Simulation summary

compound, space group, case, functional, remark, result
HZO (HfZrO4), #7, "Mg dopant on a Hf site neighboring a missing O atom (Mg_Hf–v_O), polar orthorhombic phase, Hf and Zr in alternate (001) planes, charge -1, spin 1/2, on the O site with 2 Hf and 1 Zr at a mean 2.11 Å, about C1 symmetry, nucleus: O with 1 Hf at 2.01 Å, 1 Zr at 2.10 Å and 1 Mg at 2.12 Å, 3.14 Å from the atom with the most spin", PBEsol on HSE06 geometries, -, isotropic ¹⁷O hyperfine coupling a -20.0 MHz; axial ¹⁷O hyperfine coupling b (A∥ = a + 2b) -2.59 MHz; quadrupole coupling eQVzz/h of ¹⁷O 0.72 MHz; net spin on the atom (in its Voronoi cell) 0.038 electrons
alpha-alumina, #167, "Mg dopant on an Al site neighboring a N dopant on an O site (Mg_Al–N_O), charge +1, spin 1/2, about C1 symmetry, nucleus: O with 1 N at 1.42 Å, 1 Mg at 1.95 Å and 2 Al at 1.97 to 2.15 Å, 1.42 Å from the atom with the most spin", r2SCAN on HSE06 geometries, in a test radical the isotropic part was over 25% off the all-electron value, isotropic ¹⁷O hyperfine coupling a -18.1 MHz; axial ¹⁷O hyperfine coupling b (A∥ = a + 2b) -18.1 MHz
monoclinic zirconia, -, "C dopant on an O site neighboring a Cl dopant on an O site (C_O–Cl_O), charge -2, spin 1/2, on the O site with 4 Zr at a mean 2.21 Å and the O site with 3 Zr at a mean 2.09 Å, about C1 symmetry, nucleus: O with 4 Zr at 2.15 to 2.28 Å, 3.75 Å from the atom with the most spin", PBEsol on HSE06 geometries, -, isotropic ¹⁷O hyperfine coupling a 0.08 MHz; axial ¹⁷O hyperfine coupling b (A∥ = a + 2b) -2.57 MHz; net spin on the atom (in its Voronoi cell) 0.025 electrons
monoclinic hafnium oxide, -, "Si dopant on a Hf site neighboring a Sn dopant on a Hf site (Si_Hf–Sn_Hf), charge -1, spin 1/2, about C1 symmetry, nucleus: O with 2 Hf at 2.04 to 2.06 Å and 1 Sn at 2.16 Å, 2.16 Å from the atom with the most spin", r2SCAN on HSE06 geometries, this charge is never the stable one; in a test radical the isotropic part was over 25% off the all-electron value, isotropic ¹⁷O hyperfine coupling a -30.5 MHz; axial ¹⁷O hyperfine coupling b (A∥ = a + 2b) -8.05 MHz
MgO, Fm-3m, "N on O's site next to interstitial H, charge -1, spin 1/2, about Cs symmetry, nucleus: O with 1 H at 1.91 Å and 6 Mg at 2.02 to 2.26 Å, 1.91 Å from the atom with the most spin, mean of 2 alike", DD-PBE0 on HSE06 geometries, this charge is never the stable one, isotropic ¹⁷O hyperfine coupling a -95.0 MHz; axial ¹⁷O hyperfine coupling b (A∥ = a + 2b) -20.7 MHz; net spin on the atom (in its Voronoi cell) 0.121 electrons
anatase titanium dioxide, #141, "Al dopant on a Ti site neighboring a N dopant on an O site (Al_Ti–N_O), charge +1, spin 1/2, about Cs symmetry, nucleus: O with 1 N at 1.33 Å and 2 Ti at 2.02 to 2.16 Å, 1.33 Å from the atom with the most spin", HSE06, -, isotropic ¹⁷O hyperfine coupling a -32.3 MHz; axial ¹⁷O hyperfine coupling b (A∥ = a + 2b) -52.8 MHz; quadrupole coupling eQVzz/h of ¹⁷O -9.80 MHz; field-gradient asymmetry η 0.14; net spin on the atom (in its Voronoi cell) 0.292 electrons; net s spin on the atom (in its PAW sphere) 0.006 electrons
β-gallium oxide, #12, "Al dopant on a Ga site neighboring a Be dopant on a Ga site (Al_Ga–Be_Ga), charge 0, spin 1/2, on the Ga site with 4 O at a mean 1.84 Å and the Ga site with 6 O at a mean 2.00 Å, about C1 symmetry, nucleus: O with 1 Be at 2.01 Å and 2 Ga at 2.08 Å, with the most spin", HSE06, -, isotropic ¹⁷O hyperfine coupling a -51.3 MHz; axial ¹⁷O hyperfine coupling b (A∥ = a + 2b) -134 MHz; quadrupole coupling eQVzz/h of ¹⁷O -14.2 MHz; field-gradient asymmetry η 0.01; net spin on the atom (in its Voronoi cell) 0.919 electrons; net s spin on the atom (in its PAW sphere) 0.013 electrons
IGZO (InGaZnO4), #10, "W dopant on a Ga site (W_Ga), Ga and Zn ordered in rows, charge +2, spin 1/2, about Cs symmetry, nucleus: O with 1 W at 1.93 Å and 3 In at 2.29 to 2.32 Å, 1.93 Å from the atom with the most spin", HSE06, sensitive to the k-mesh, isotropic ¹⁷O hyperfine coupling a -2.00 MHz; axial ¹⁷O hyperfine coupling b (A∥ = a + 2b) -9.36 MHz; quadrupole coupling eQVzz/h of ¹⁷O 1.29 MHz; field-gradient asymmetry η 0.25; net spin on the atom (in its Voronoi cell) 0.062 electrons; net p spin on the atom (in its PAW sphere) 0.027 electrons
rutile GeO2, P42/mnm, "N on O's site next to N on O's site, charge 0, spin 1, about C2h symmetry, nucleus: O with 3 Ge at 1.88 to 1.92 Å, 2.69 Å from the atom with the most spin, mean of 4 alike", PBEsol on HSE06 geometries, -, isotropic ¹⁷O hyperfine coupling a -2.38 MHz; axial ¹⁷O hyperfine coupling b (A∥ = a + 2b) -2.32 MHz; quadrupole coupling eQVzz/h of ¹⁷O 7.47 MHz; net spin on the atom (in its Voronoi cell) 0.026 electrons
zircon-type hafnium silicate, -, "antisite Si on the Hf sublattice neighboring antisite Si on the Hf sublattice (Si_Hf–Si_Hf), charge -1, spin 1/2, about C1 symmetry, nucleus: O with 2 Si at 1.60 to 1.63 Å, 2.75 Å from the atom with the most spin", HSE06, this charge is never the stable one, isotropic ¹⁷O hyperfine coupling a -67.8 MHz; axial ¹⁷O hyperfine coupling b (A∥ = a + 2b) -6.56 MHz; quadrupole coupling eQVzz/h of ¹⁷O -5.44 MHz; field-gradient asymmetry η 0.34; net spin on the atom (in its Voronoi cell) 0.059 electrons; net s spin on the atom (in its PAW sphere) 0.007 electrons
α-quartz silica, #154, "Zr dopant on a Si site neighboring a Cu interstitial (Zr_Si–Cu_i), charge 0, spin 1/2, about C1 symmetry, nucleus: O with 1 Si at 1.59 Å and 1 Zr at 2.00 Å, 2.44 Å from the atom with the most spin", DD-PBE0 on HSE06 geometries, this charge is never the stable one, isotropic ¹⁷O hyperfine coupling a -45.6 MHz; axial ¹⁷O hyperfine coupling b (A∥ = a + 2b) -14.8 MHz; quadrupole coupling eQVzz/h of ¹⁷O -2.73 MHz; net spin on the atom (in its Voronoi cell) 0.102 electrons
cubic Y2O3, Ia-3, "Si on Y's site, charge +2, spin 1/2, on the Y site with 6 O at a mean 2.28 Å, about C1 symmetry, nucleus: O with 1 Si at 1.68 Å and 3 Y at 2.48 to 2.78 Å, 2.75 Å from the atom with the most spin", DD-PBE0 on HSE06 geometries, -, isotropic ¹⁷O hyperfine coupling a -7.73 MHz; axial ¹⁷O hyperfine coupling b (A∥ = a + 2b) -9.25 MHz; quadrupole coupling eQVzz/h of ¹⁷O -3.86 MHz; net spin on the atom (in its Voronoi cell) 0.050 electrons
rutile tin dioxide, #136, "Sc dopant on a Sn site (Sc_Sn), charge 0, spin 1/2, about Cs symmetry, nucleus: O with 2 Sn at 2.16 to 2.18 Å and 1 Sc at 2.26 Å, with the most spin", DD-PBE0 on HSE06 geometries, -, isotropic ¹⁷O hyperfine coupling a -50.0 MHz; axial ¹⁷O hyperfine coupling b (A∥ = a + 2b) -129 MHz; quadrupole coupling eQVzz/h of ¹⁷O -13.7 MHz; net spin on the atom (in its Voronoi cell) 0.882 electrons
zircon-type ZrSiO4, -, "oxygen divacancy (v_O–v_O), charge -1, spin 1/2, about C2 symmetry, nucleus: O with 1 Si at 1.68 Å and 2 Zr at 2.16 to 2.21 Å, 4.41 Å from the atom with the most spin, mean of 2 alike", PBEsol on HSE06 geometries, this charge is never the stable one, isotropic ¹⁷O hyperfine coupling a 2.33 MHz; axial ¹⁷O hyperfine coupling b (A∥ = a + 2b) 0.31 MHz; quadrupole coupling eQVzz/h of ¹⁷O -2.38 MHz; net spin on the atom (in its Voronoi cell) 0.000 electrons
disilicon dinitride oxide (Si2N2O), #36, "Ni dopant on a Si site (Ni_Si), charge 0, spin 2, about C1 symmetry, nucleus: O with 1 Si at 1.60 Å and 1 Ni at 1.77 Å, 1.77 Å from the atom with the most spin", HSE06, -, isotropic ¹⁷O hyperfine coupling a -19.1 MHz; axial ¹⁷O hyperfine coupling b (A∥ = a + 2b) -3.96 MHz; quadrupole coupling eQVzz/h of ¹⁷O -3.91 MHz; field-gradient asymmetry η 0.25; net spin on the atom (in its Voronoi cell) 0.218 electrons; net s spin on the atom (in its PAW sphere) 0.010 electrons
tetragonal strontium titanate, #140, "Zn dopant on a Ti site (Zn_Ti), charge -1, spin 1/2, about C1 symmetry, nucleus: O with 1 Ti at 1.96 Å, 1 Zn at 2.15 Å and 3 Sr at 2.51 to 3.01 Å, with the most spin", DD-PBE0 on HSE06 geometries, this charge is never the stable one; some of the distortion may be the host's own, isotropic ¹⁷O hyperfine coupling a -31.4 MHz; axial ¹⁷O hyperfine coupling b (A∥ = a + 2b) -77.8 MHz; quadrupole coupling eQVzz/h of ¹⁷O -9.46 MHz; net spin on the atom (in its Voronoi cell) 0.496 electrons